{"formula": "Ga1 Ir2 Si1 Sr2", "sg": "P4mm, tetragonal", "xc": "PET-OMAD-S (machine-learned potential)", "stiffness matrix element C44 [GPa]": 23.86, "Poisson's ratio (Hill)": 0.152, "polycrystalline longitudinal sound velocity [km s⁻¹]": 3.068, "vt (polycrystal) [km s⁻¹]": 1.966, "Debye temperature from elastic wave velocities [K]": 227.0}
{"formula": "Cd2 Mg3 S2 Te3", "sg": "R3m, rhombohedral", "xc": "PET-OMAD-S+D3(BJ) (machine-learned potential)", "stiffness matrix element C44 [GPa]": 9.17, "Poisson's ratio (Hill)": 0.381, "polycrystalline longitudinal sound velocity [km s⁻¹]": 3.799, "vt (polycrystal) [km s⁻¹]": 1.665, "Debye temperature from elastic wave velocities [K]": 183.5}
{"formula": "In3 P1 Sb2", "sg": "P3m1, trigonal", "xc": "DFT-PBEsol", "stiffness matrix element C44 [GPa]": 18.42, "Poisson's ratio (Hill)": 0.296, "estimated Vickers hardness (empirical correlation) [GPa]": 3.418, "polycrystalline longitudinal sound velocity [km s⁻¹]": 3.784, "vt (polycrystal) [km s⁻¹]": 2.037, "Debye temperature from elastic wave velocities [K]": 214.6}
{"formula": "Ag2 Cu2 La1 Mg1", "sg": "P-3m1, trigonal", "xc": "PET-MAD-S 1.6 (machine-learned potential)", "stiffness matrix element C44 [GPa]": 22.10, "Poisson's ratio (Hill)": 0.355, "polycrystalline longitudinal sound velocity [km s⁻¹]": 3.844, "vt (polycrystal) [km s⁻¹]": 1.823, "Debye temperature from elastic wave velocities [K]": 226.7}
{"formula": "Hf1 N1 Ta2", "sg": "P4/nmm, tetragonal", "xc": "MACE-MPA-0 (machine-learned potential)", "stiffness matrix element C44 [GPa]": 77.78, "Poisson's ratio (Hill)": 0.347, "polycrystalline longitudinal sound velocity [km s⁻¹]": 4.605, "vt (polycrystal) [km s⁻¹]": 2.229, "Debye temperature from elastic wave velocities [K]": 302.7}
{"formula": "ordered GaP0.4Sb0.6", "sg": "I-4m2, tetragonal", "xc": "DFT-PBEsol", "stiffness matrix element C44 [GPa]": 44.73, "Poisson's ratio (Hill)": 0.253, "estimated Vickers hardness (empirical correlation) [GPa]": 5.481, "polycrystalline longitudinal sound velocity [km s⁻¹]": 4.611, "vt (polycrystal) [km s⁻¹]": 2.650, "Debye temperature from elastic wave velocities [K]": 299.9}
{"formula": "MgGeO3 ilmenite", "experiment": "longitudinal speed of sound = 7.97 km/s (ilmenite structure, polycrystal), transverse speed of sound = 4.21 km/s (ilmenite structure, polycrystal)", "xc": "PET-OMAD-S (machine-learned potential)", "stiffness matrix element C44 [GPa]": 81.41, "Poisson's ratio (Hill)": 0.269, "polycrystalline longitudinal sound velocity [km s⁻¹]": 7.815, "vt (polycrystal) [km s⁻¹]": 4.394, "Debye temperature from elastic wave velocities [K]": 680.3}
{"formula": "Au1 Cu1 V2", "sg": "P4mm, tetragonal", "xc": "PET-MAD-S 1.6 (machine-learned potential)", "stiffness matrix element C44 [GPa]": 82.84, "Poisson's ratio (Hill)": 0.335}
{"formula": "Bi2 Pb1 Zn1", "sg": "I-42d, tetragonal", "xc": "PET-OMat-S (machine-learned potential)", "stiffness matrix element C44 [GPa]": 16.54, "Poisson's ratio (Hill)": 0.335, "polycrystalline longitudinal sound velocity [km s⁻¹]": 2.490, "vt (polycrystal) [km s⁻¹]": 1.242, "Debye temperature from elastic wave velocities [K]": 123.7}
{"formula": "In4AlSb5", "sg": "R3m", "xc": "PET-OMAD-S (machine-learned potential)", "stiffness matrix element C44 [GPa]": 18.98, "Poisson's ratio (Hill)": 0.281, "estimated Vickers hardness (empirical correlation) [GPa]": 3.262, "polycrystalline longitudinal sound velocity [km s⁻¹]": 3.613, "vt (polycrystal) [km s⁻¹]": 1.994, "Debye temperature from elastic wave velocities [K]": 205.2}
{"formula": "As4 In7 P2 Sb1", "sg": "R3m, rhombohedral", "xc": "DFT-PBEsol", "stiffness matrix element C44 [GPa]": 23.02, "Poisson's ratio (Hill)": 0.300, "estimated Vickers hardness (empirical correlation) [GPa]": 3.881, "polycrystalline longitudinal sound velocity [km s⁻¹]": 4.080, "vt (polycrystal) [km s⁻¹]": 2.181, "Debye temperature from elastic wave velocities [K]": 238.1}
{"formula": "Al1 Ba4 Zn1", "sg": "P4/mmm, tetragonal", "xc": "PET-OMat-S (machine-learned potential)", "stiffness matrix element C44 [GPa]": 8.12, "Poisson's ratio (Hill)": 0.235, "polycrystalline longitudinal sound velocity [km s⁻¹]": 2.577, "vt (polycrystal) [km s⁻¹]": 1.517, "Debye temperature from elastic wave velocities [K]": 141.5}